Computed values

HSE06-D3(BJ) on r²SCAN+rVV10 geometries gives one F atom on free-standing monolayer 1H-MoS2 with two S vacancies, one in each face and as close as they can be (where it lands) a net spin magnetisation of 1 μ_B and a calculated electronic bandgap at the Gamma point (periodic sheet, 79 atoms) of 1.07 eV.
r²SCAN+rVV10 gives a vacancy of O at the 180° domain wall on (010) in polar orthorhombic (Pca21) HfO2 (with the tetragonal pattern reversed and the polar layers in register, which is locally Pbca, at -2% biaxial strain across the polar axis, charge 0, defect at (0.25, 0.75, 0.25) of the non-polar parent's cell, 3-fold O site, one defect per 52 Å² of wall) (remark: not checked against measurements) a defect–wall interaction energy, with attraction counted as positive of 0.017 eV and an energy difference between the two domains (absolute value) of 0.000 eV.
DFT (r2SCAN) predicts that a Zn atom (bonded to 5 O; 2.45 Å from the defect) at two interstitial H from a split H2 (charge 0; as one H on metal and a hydroxyl; the metals nearest to either H are Zn at 1.6 Å, Zn at 1.7 Å, Zn at 2.5 Å, Zn at 2.5 Å and In at 2.7 Å) in non-crystalline In-Zn oxide of metal composition In:Zn = 1:3 (remark: not checked against measurements; a learned potential made the glass; includes a lasting rearrangement of the glass; with the core hole its sign may differ) has an initial-state contribution to the Zn 1s binding energy shift from the average over Zn atoms in the defect-free film of -0.46 eV and an initial-state Zn 1s core-level shift (CLS) from the same atom's binding energy in the pristine structure of 0.03 eV.
LAK on r²SCAN geometries gives an In atom (bonded to 5 O; to 6 O without the defect; 3.90 Å from the defect) at interstitial H (charge -1; as a hydroxyl; nearest metals In at 2.6 Å, In at 2.7 Å, In at 2.7 Å, In at 2.8 Å and In at 2.9 Å) in amorphous In2O3 (remark: such values missed their lab check, which had only other elements; a learned potential made the glass; it may ionize in a larger cell; metals trap two of the electrons, and in HSE06 such forms are almost never as stable as charge +1; includes a lasting rearrangement of the glass) an indium-115 quadrupolar coupling C_Q of 164 MHz.
DFT (r2SCAN) predicts that a Ga atom (with a share of the trapped electrons; neighbours O at 1.81, 1.89 and 1.91 Å; nearest metal In at 2.48 Å; 2.23 Å from the defect) at an O vacancy holding one H (charge -1; as H on metal; the missing O was bonded to 1 In and 2 Ga; nearest metals In at 1.8 Å, Ga at 2.0 Å, Ga at 2.2 Å, Ga at 3.3 Å and Ga at 3.5 Å) in non-crystalline In-Ga oxide of metal composition In:Ga = 1:5 (remark: not checked against measurements; a learned potential made the glass; metals trap two of the electrons, and in HSE06 such forms are almost never as stable as charge +1; without the cell's charged background, about 0.2 eV higher per unit of positive charge; with the core hole its sign may differ) has an initial-state contribution to the Ga 1s binding energy shift from the average over Ga atoms in the defect-free film of -0.05 eV and an initial-state Ga 1s core-level shift (CLS) from the same atom's binding energy in the pristine structure of 0.17 eV.
hybrid DFT (HSE06) gives Hf on Si's site near the interface of Hf0.5Zr0.5O2/SiO2 on Si(001) (amorphous Hf0.5Zr0.5O2 side of the first SiO2/Hf0.5Zr0.5O2 boundary, interface 2, depth 0.1 Å, site coordinated to 4 O) (remark: one site in one model; one charge is only metastable; not converged with the cell's size; this method missed its lab check; includes rebonding) an ε_vert(-1→0) − EV(Si) of -0.01 eV, an E_rel (q: -1 → 0, after the vertical transition) of 2.27 eV and a ΔQ between the relaxed geometries of charge states 0 and -1 of 21.8 amu^½ Å.
BEEF-vdW on rev-vdW-DF2 geometries predicts that an ordered monolayer of the alkyne C12H5F17 (R-C≡CH → RCC* + ½ H2, R = 1H,1H,2H,2H-perfluorodecyl) on pristine (111) facet of Au (remark: not checked against measurements; without the herringbone reconstruction; a small difference, which magnifies errors) has an energy change per molecule added on taking the packing density from 2.29 to 2.75 per nm² (negative if energy is released) of -0.2 eV and an energy change per molecule added on taking the packing density from 2.75 to 3.43 per nm² (negative if energy is released) of -0.9 eV.
PBEsol on HSE06 geometries gives the Ge_C–N_C complex in C (space group #227) (charge 0, spin 1/2, about Cs symmetry, nucleus: C with 4 C at 1.53 to 1.55 Å, 2.34 Å from the atom with the most spin, mean of 2 alike) an isotropic ¹³C hyperfine coupling constant of 38.6 MHz, a dipolar ¹³C hyperfine coupling constant T (A∥ = a_iso + 2T) of 3.03 MHz and a spin density integrated over the atom's Voronoi cell of 0.032 electrons.
ωB97M-V//ωB97X-D3(BJ) gives the gas-phase dissociation SbH2(OSiMe3)⁻ → SbH2⁻ + OSiMe3 (remark: not checked against measurements) a dissociation energy at 0 K of 2.37 eV.
hybrid DFT (HSE06) gives the point defect Ba_In in ZnInGaO4 (space group #160) (remark: not checked against measurements) a most positive stable charge of 1 e.
r²SCAN+rVV10 predicts that the band of the less bonded N-H stretch of hydrogen-bonded NH2 bonded to Hf and Si (one mode per cell) at the reacting site after the step N-H* + HfCl4 → N-HfCl3* + HCl on β-Si3N4(0001) covered with NH2 (6.0 nm⁻²) and NH (6.0 nm⁻²) (cell area 1.5 nm²) (remark: such values missed their lab check in r2SCAN+rVV10; the product may have lower forms; rough for a hydrogen-bonded group) has a 0→1 transition wavenumber (Morse oscillator estimate) of 3312 cm-1.
HSE06-D3(BJ)//r²SCAN+rVV10 gives the etch step SF6(g) → F and SF5, at the surface (SF6 breaking its S-F bond) on bare zinc-blende ZnS(110) (1.22 nm² surface cell) (remark: not checked against measurements; its electronic state is in doubt; other bonds change too) an energy of the product relative to the separated reactants of 2.32 eV.
DFT (r2SCAN) gives the N_O–Ti_Ga complex in beta-Ga2O3 (charge 0, at a 3-fold site of O and a 6-fold site of Ga, Cs symmetry, local vibrational mode: the only one, mainly a stretch of Ti-N) a mode kinetic energy fraction on the defect N of 0.81 and a fraction of the mode's kinetic energy on a Ti atom 1.79 Å from the defect's N atom of 0.09.
r²SCAN+rVV10 predicts that one F atom on free-standing monolayer h-BN with a Stone-Wales defect (the relaxed defect's two sides differ, and one is called the upper, at the transition state for passing through) (remark: bonds of the sheet break open; the atom heals the defect) has a calculated electronic bandgap at the Gamma point (periodic sheet, 72 atoms) of 2.28 eV.
HSE06 on r²SCAN geometries predicts that a Zn atom (with a share of the trapped electrons; neighbours O at 1.99, 2.03 and 2.13 Å; nearest metal Ga at 2.47 Å; 2.48 Å from the defect) at interstitial H (charge -1; as a hydroxyl; nearest metals Zn at 2.4 Å, Ga at 2.4 Å, Zn at 2.5 Å, Zn at 2.7 Å and Zn at 2.7 Å) in non-crystalline Ga-Zn oxide of metal composition Ga:Zn = 1:5 (remark: such values missed their lab check; a learned potential made the glass; metals trap two of the electrons, and in HSE06 such forms are almost never as stable as charge +1; includes a lasting rearrangement of the glass) has a C_Q (e²qQ/h) of ⁶⁷Zn of -23.0 MHz and an asymmetry ηQ of the quadrupole coupling tensor of 0.49.
harmonic transition-state theory on rev-vdW-DF2 gives the surface step Rh(acac)3* → Rh(CH3C(O)CHC(CH2)O)(acac)2* + H* on a slab of Rh(211) carrying 5.6 preadsorbed CO per nm² (1.78 nm² cell, acac: acetylacetonate) (remark: this method missed its lab check on clean surfaces' barriers; may be too fast, as any rise to the separated fragments isn't counted) a base-10 logarithm of the forward reaction rate constant in s⁻¹ at 200 °C of 8.9, a base-10 logarithm of the forward reaction rate constant in s⁻¹ at 300 °C of 9.6 and a base-10 logarithm of the forward reaction rate constant in s⁻¹ at 400 °C of 10.1.